Calculated properties

At the DFT-r2SCAN level, Co-doped Σ7 (321)[-111] symmetric tilt grain boundary in bcc W (areal solute density 1/0.94 nm⁻²) (remark: this method missed its lab check) shows a lowest segregation energy, referenced to a substitutional site in bulk W (negative values favour segregation) of -1.01 eV.